formula, space group, system, theory, remark, result
GeS₂ glass, -, "one Cl2 molecule, most stable site in a single supercell, center 1.41 Å from the nearest unperturbed host atom, shortest guest–host distance d(Cl–S) = 2.76 Å", r2SCAN+rVV10, "not checked against measurements; a learned potential made the glass; for the intact gas, which may also react with the glass", "solution energy (from the free gas, negative if bound) -0.52 eV; zero-point correction to the solution energy 0.02 eV"
amorphous In-Ga oxide (In:Ga = 1:5), -, "O atom (bonded to 3 Ga; 3.80 Å from the defect) at an O vacancy (charge 0; the missing O was bonded to 4 Ga; nearest metals Ga at 1.5 Å, Ga at 2.0 Å, Ga at 2.3 Å, Ga at 2.4 Å and Ga at 3.3 Å)", HSE06 on r2SCAN geometries, such values missed their lab check; a learned potential made the glass, quadrupole coupling C_Q of ¹⁷O 3.14 MHz
MgO, Fm-3m, "Ga on Mg's site next to N on O's site, charge -1, spin 1/2, about C4v symmetry, nucleus: O with 5 Mg at 1.97 to 2.08 Å, 2.49 Å from the atom with the most spin", r2SCAN on HSE06 geometries, this charge is never the stable one; in a test radical the isotropic part was over 25% off the all-electron value, isotropic ¹⁷O hyperfine coupling a -156 MHz; axial ¹⁷O hyperfine coupling b (A∥ = a + 2b) -14.2 MHz
HfC, Fm3̄m, "Si diffusion by exchange with a vacancy, Hf sublattice, paired with V_Hf, rich limits at the elemental references or the onset of spontaneous vacancy formation, other compounds not considered", PBEsol on r2SCAN geometries, the same calculation in r2SCAN missed its lab check; a lower path may be missing; diffusion in real samples may be far faster, activation energy of diffusion with equilibrium vacancies (Hf-rich) 10.52 eV; activation energy of diffusion with equilibrium vacancies (C-rich) 9.30 eV
CHNCH/Pt(111) adsorption system, -, -, r2SCAN+rVV10//rev-vdW-DF2, the same calculation in rev-vdW-DF2 missed its lab check, "formation energy (against CH4(g), NH3(g) and H2(g)) 3.17 eV"
a single Os adatom on Ir(100), -, -, transition-state theory on r2SCAN+rVV10, this method missed its lab check on barriers, rate per path of hopping in the easiest direction (25 °C) 1.5e-12 s⁻¹; rate per path of hopping in the easiest direction (100 °C) 1.1e-07 s⁻¹; rate per path of hopping in the easiest direction (250 °C) 0.037 s⁻¹; rate per path of hopping in the easiest direction (400 °C) 43 s⁻¹
TiSi2, Fddd, "dissolved V, rich limits set by the pure elements or spontaneous vacancies, ignoring other compounds", PBEsol on r2SCAN geometries, not checked against measurements, "equilibrium activation energy of diffusion as an interstitial, from its most stable site (Ti-rich) 3.08 eV; equilibrium activation energy of diffusion as an interstitial, from its most stable site (Si-rich) 5.09 eV"
gaseous GeH(SiH3), -, name: hydrido(silyl)germanium, binary-encounter-Bethe (BEB) theory on G0W0 levels//ωB97X-D3(BJ), not checked against measurements, total electron-impact ionization cross section at 10 eV 0.340 Å²; total electron-impact ionization cross section at 12 eV 1.14 Å²; total electron-impact ionization cross section at 15 eV 2.87 Å²; total electron-impact ionization cross section at 20 eV 5.41 Å²; total electron-impact ionization cross section at 30 eV 8.36 Å²; total electron-impact ionization cross section at 50 eV 9.73 Å²
Co, P6₃/mmc, "freestanding 1.84-nm-thick (112̄0)-oriented thin film, 15-layer slab at 300 K, current in the [11̄00] direction", r2SCAN on rescaled PBEsol geometries, not checked against measurements; a lower magnetic state may have been missed, ballistic conductance per width 21.1 G₀/nm; ballistic conductance per cross-sectional area 0.881 ×10¹⁵ S/m²; ratio to the bulk's ballistic conductance per area 0.856; ratio to the bulk's conductivity (at the same constant relaxation time) 0.813; share of the ballistic conductance in the majority spin channel 54 %
Al(N(CH3)2)3 adsorbed on Al/Ni-terminated NiAl(110) precovered with 1.2 iPr-dad per nm², -, "1.64 nm² cell, iPr-dad: 1,4-diisopropyl-1,4-diazabutadiene", rev-vdW-DF2, this method missed its lab check on clean surfaces, adsorption energy (negative if bound) -2.07 eV; change in adsorption energy from the clean surface (positive if weaker) 0.50 eV
monoclinic HfO₂, P2₁/c, "Sn–Y defect pair (Sn(Hf)–Y(Hf)), charge 0, spin 1/2, about C1 symmetry, nucleus: Sn with 6 O at 2.00 to 2.13 Å, part of the defect, 2.71 Å from the atom with the most spin", r2SCAN on HSE06 geometries, -, net spin on the atom (in its Voronoi cell) -0.006 electrons
Si₃H₈* dissociation into SiH₃SiH₂SiH₂* and H* on the Si-terminated (112) surface of tetragonal WSi₂ with 8.0 preadsorbed Cl atoms per nm², -, A = 1.24 nm², harmonic transition-state theory on r2SCAN+rVV10//rev-vdW-DF2, "the same calculation in rev-vdW-DF2 missed its lab check on clean surfaces' barriers; the surface itself rearranges; the layer rearranges into a lower form than its reference; the layer has a lower arrangement that the search missed; counts from the reactant's rearranged layer; the top may be too high, as its layer is in a higher form than the reactant's; may include a further rebuilding of the surface", log10 of the forward rate constant in s⁻¹ (200 °C) 2.2; log10 of the forward rate constant in s⁻¹ (300 °C) 3.6; log10 of the forward rate constant in s⁻¹ (400 °C) 4.6